baddeleyite (zirconia), substitutional Al impurity at the Zr site, charge 0, spin 1/2, about C1 symmetry, nucleus: O with 3 Zr at 2.05 to 2.20 Å, 2.77 Å from the atom with the most spin / r2SCAN on HSE06 geometries (remark: a lower, rearranged state exists; the sign means little, as η is near 1) / ¹⁷O CQ 0.99 MHz
monoclinic HfO2 (P21/c), Fe on Hf's site, charge 0, spin 2, about C1 symmetry, nucleus: O with 1 Fe at 2.06 Å and 3 Hf at 2.17 to 2.42 Å, 2.06 Å from the atom with the most spin / r2SCAN on HSE06 geometries (remark: the ground state is unsure) / ¹⁷O CQ -3.86 MHz / spin density integrated over the atom's Voronoi cell 0.021 electrons
alpha-quartz silica, defect pair of a substitutional N impurity at the O site and a substitutional N impurity at the O site, charge +1, spin 1/2, about C1 symmetry, nucleus: O with 2 Si at 1.59 to 1.63 Å, 2.74 Å from the atom with the most spin / r2SCAN on HSE06 geometries / ¹⁷O CQ -5.12 MHz / spin density integrated over the atom's Voronoi cell 0.014 electrons
disilicon dinitride oxide (Si2N2O) (Cmc2_1), defect pair of a vacancy on the Si sublattice and a vacancy on the O sublattice, charge 0, spin 1, about C1 symmetry, nucleus: O with 2 Si at 1.61 to 1.64 Å, 5.21 Å from the atom with the most spin / r2SCAN on HSE06 geometries (remark: the ground state is unsure) / ¹⁷O CQ -5.09 MHz / spin density integrated over the atom's Voronoi cell 0.012 electrons
hafnon (hafnium silicate), H interstitial, charge 0, spin 1/2, about C2 symmetry, nucleus: O with 1 Si at 1.64 Å and 2 Hf at 2.14 to 2.21 Å, 2.04 Å from the atom with the most spin, mean of 2 alike / r2SCAN on HSE06 geometries (remark: this charge is never the stable one; the sign means little, as η is near 1) / ¹⁷O CQ -2.66 MHz
ordered Hf0.5Zr0.5O2 (Pc), substitutional Ga impurity at the Hf site, polar orthorhombic phase, Hf and Zr in alternate (001) planes, charge -2, spin 1/2, about C1 symmetry, nucleus: O with 2 Zr at 2.06 to 2.16 Å and 1 Hf at 2.09 Å, 2.67 Å from the atom with the most spin / PBEsol on HSE06 geometries (remark: this charge is never the stable one; the sign means little, as η is near 1) / ¹⁷O CQ -1.29 MHz
beta-gallium oxide (C2/m), defect pair of a vacancy on the Ga sublattice and a substitutional N impurity at the O site, charge -1, spin 1/2, on the Ga site with 4 O at a mean 1.84 Å and the O site with 3 Ga at a mean 1.87 Å, about C1 symmetry, nucleus: O with 3 Ga at 1.89 to 1.94 Å, 2.62 Å from the atom with the most spin / r2SCAN on HSE06 geometries (remark: this charge is never the stable one) / ¹⁷O CQ 2.97 MHz / spin density integrated over the atom's Voronoi cell 0.027 electrons
wurtzite zinc oxide, defect pair of a vacancy on the Zn sublattice and a substitutional Ga impurity at the Zn site, charge +1, spin 1, about Cs symmetry, nucleus: O with 3 Zn at 1.89 to 1.91 Å, 3.49 Å from the atom with the most spin / r2SCAN on HSE06 geometries / ¹⁷O CQ 1.51 MHz / spin density integrated over the atom's Voronoi cell 0.124 electrons
α-Al2O3 (R-3c), C on Al's site next to interstitial O, charge 0, spin 1/2, about C1 symmetry, nucleus: O with 4 Al at 1.82 to 2.08 Å, 2.23 Å from the atom with the most spin / r2SCAN on HSE06 geometries (remark: this charge is never the stable one) / ¹⁷O CQ -1.97 MHz / spin density integrated over the atom's Voronoi cell 0.060 electrons
IGZO (InGaZnO4) (P2/m), defect pair of a vacancy on the O sublattice and a substitutional Li impurity at the Zn site, Ga and Zn ordered in rows, charge 0, spin 1/2, on the O site with 3 In and 1 Zn at a mean 2.12 Å, about Cs symmetry, nucleus: O with 1 Ga at 1.98 Å and 3 In at 2.19 to 2.23 Å, 2.19 Å from the atom with the most spin, mean of 2 alike / r2SCAN on HSE06 geometries (remark: this charge is never the stable one) / ¹⁷O CQ -1.71 MHz / spin density integrated over the atom's Voronoi cell 0.065 electrons
silicon-I, defect pair of the O interstitial and Al at a substitutional site, charge 0, spin 1/2, about Cs symmetry, nucleus: O with 1 Si at 1.61 Å and 1 Al at 1.69 Å, part of the defect, 2.86 Å from the atom with the most spin / PBEsol on HSE06 geometries (remark: this charge is never the stable one; probably depends on the cell's size; sensitive to the k-mesh) / ¹⁷O CQ -3.00 MHz / spin density integrated over the atom's Voronoi cell 0.013 electrons
bixbyite indium oxide, defect pair of a vacancy on the In sublattice and a substitutional Zn impurity at the In site, charge -1, spin 1/2, on the In site with 6 O at a mean 2.18 Å and the In site with 6 O at a mean 2.19 Å, about C1 symmetry, nucleus: O with 1 Zn at 2.13 Å and 3 In at 2.17 to 2.20 Å, 2.88 Å from the atom with the most spin / DD-PBE0 on HSE06 geometries (remark: the sign means little, as η is near 1) / ¹⁷O CQ 0.82 MHz
anatase TiO2 (I41/amd), N on O's site, charge 0, spin 1/2, about C2v symmetry, nucleus: O with 3 Ti at 1.92 to 1.99 Å, 3.12 Å from the atom with the most spin, mean of 2 alike / DD-PBE0 on HSE06 geometries (remark: this charge is never the stable one; the sign means little, as η is near 1) / ¹⁷O CQ -1.08 MHz
rocksalt magnesium oxide, substitutional C impurity at the O site, charge +3, spin 1/2, about Cs symmetry, nucleus: O with 6 Mg at 2.07 to 2.15 Å, 2.48 Å from the atom with the most spin / r2SCAN on HSE06 geometries (remark: this charge is never the stable one) / ¹⁷O CQ 0.74 MHz / spin density integrated over the atom's Voronoi cell 0.059 electrons